Calculations on the reaction SiHN(C(CH3)(NCH3))(CH3)* → Me-amd* + SiH* on Ir(111) (Me-amd: N,N'-dimethylacetamidinate) with harmonic transition-state theory on RPBE//rev-vdW-DF2 yield a log10 of the forward rate constant in s⁻¹ (200 °C) of 11.2, a log10 of the forward rate constant in s⁻¹ (300 °C) of 11.5, a log10 of the forward rate constant in s⁻¹ (400 °C) of 11.8 and a log10 of the backward rate constant in s⁻¹ (300 °C, per site at unit coverages) of 7.0.